crystal, symmetry, system, theory, remark, result
MoTaW5, Fmm2, "(010) slab, film 11.2 angstroms in thickness", GGA-PBEsol, -, density of states within about 0.2 eV of the Fermi level 0.662 states/eV per atom
Pb5S2SeTe2, Imm2, -, r²SCAN, -, volume 30 Å³/atom
PPt3Y, Pm, "neutral vacancy on the Pt sublattice (V_{Pt}) (12-fold site), supercell size: 30 atoms, reference: pure elements", PET-OMAD-S (machine-learned potential), -, formation energy 1.6 eV
Ta4Pd, Fmmm, -, GGA-PBEsol, without LO-TO splitting, highest zone-center phonon 186 cm-1
BaPt3, R-3m, "(11-20) surface, 6.8 Å film", optPBE-vdW, -, work function 4.1 eV
ScSeS, C2/m, -, PET-MAD-S 1.6 (machine-learned potential), -, bulk modulus 45 GPa
CaYSeS, R3m, "(11-20) surface, 4.0 Å film", HSE, -, calculated band gap 0.0 eV
CoSiZr, Pnma, "(001) slab, film 10.6 angstroms in thickness", r2SCAN+SOC, doubtful: it includes the strain energy of another functional's geometry, surface energy 2.7 J/m2